compound & space group & case & experimental value & method & remark & result \\
\hline
CeNiAlSi3 & Cmcm & - & - & r2SCAN & - & formation energy per atom -0.46 eV atom⁻¹ \\
In6P4AsSb & P3m1 & Si substituting for As, 1 in 4 & - & LDA & doubtful: it includes the strain energy of another functional's geometry & substitution energy E_sub 1.02 eV \\
Mg4Pd5Au (1 0 1) & P4/mmm, tetragonal & 12.6 Å thick film & - & r2SCAN+SOC & - & vacuum work function 3.82 eV \\
chalcopyrite ZnSiP2 & I-42d, tetragonal & Mg replacing Si, sublattice concentration 1/10 & undoped ZnSiP2 (chalcopyrite, I-42d): band gap 2.07 eV & HSE06 & - & calculated widest gap in the density of states around E_F 1.977 eV; calculated E_LUMO − E_HOMO 0.000 eV \\
CsBiO2 & C2/c, monoclinic & neutral Cu interstitial, pure-element reservoirs, 32-atom supercell & - & SOGGA11 & doubtful: it includes the strain energy of another functional's geometry & formation energy E_f 3.27 eV \\
MnSbTe & P21/c & (001) surface, 11.8 Å film & - & PBEsol+DMFT & - & maximum long-time d-shell magnetic moment in the paramagnetic phase 3.043 μ_B; maximum short-time (τ = 0) d-shell moment 3.283 μ_B \\
L21 TiCu2Al & - & Ca replacing Ti, sublattice concentration 1/8 & - & LDA & doubtful: it includes the strain energy of another functional's geometry & substitution energy E_sub 0.66 eV \\
stannite-type Cu2ZnGeSe4 & - & Li replacing Zn, sublattice concentration 1/4 & - & r2SCAN & - & cell parameter a 5.588 Å; unit-cell edge length c 11.15 Å; average bond length at the dopant site (4 nearest neighbors) 2.488 Å; relative change in mean atomic volume -0.056 % \\
Ti3Co2Au3 (10-10) & P-62m, hexagonal & 17.6 Å thick film & - & PBEsol & - & vacuum work function 4.09 eV \\
HfZr5In6 & Immm, orthorhombic & Ta replacing Zr (site 3 of 3), sublattice concentration 1/15 & - & PBEsol & - & N(E) within ~0.4 eV of E_F 0.653 states/eV per atom \\
Y2WO6 & P42/mnm & Ca substituting for Y, 1 in 8 & - & r2SCAN & doubtful: the moment doesn't fit the electron count, so bands are partly filled on this k-mesh & total magnetization of the cell 0.781 μ_B; maximum site-projected spin moment 0.060 μ_B \\
SnSb3Te6 & Cm, monoclinic & - & - & SOGGA & doubtful: it includes the strain energy of another functional's geometry & formation energy per atom -0.13 eV atom⁻¹ \\
Ta2Pd & P4/nmm, tetragonal & neutral B interstitial, Ta-rich environment, 24 atoms per supercell & - & PET-OMAD-S (machine-learned potential) & - & formation energy E_f 0.36 eV \\
MnPt2Se6 & - & P replacing Se (next to 1 Mn and 2 Pt) in a sheet, sublattice concentration 1/18 & - & HISS & - & calculated widest gap in the density of states around E_F 0.724 eV; calculated E_LUMO − E_HOMO 0.724 eV; total magnetization of the cell 10 μ_B; maximum site-projected spin moment 3.999 μ_B \\
Mg3HfTi2N6 & C2/m & C substituting for N (site 2 of 2), 1 in 18 & - & HSE06 & - & calculated widest gap in the density of states around E_F 1.320 eV; calculated E_LUMO − E_HOMO 0.000 eV \\
HfTiSiGe & P21/m & (010) surface, 3.7 Å film & - & PBEsol & - & surface energy per unit area 1.98 J m-2 \\